DFT results

At the optB88-vdW on rev-vdW-DF2 geometries level, an ordered monolayer of the amine C18H39N (R-NH2 → RNH2*, R = octadecyl) on bare Al(111) (4.15 molecules per nm², 2 per cell) (remark: not checked against measurements; noisy by about 0.05 eV) shows a work function of the uncoated surface of 4.21 eV.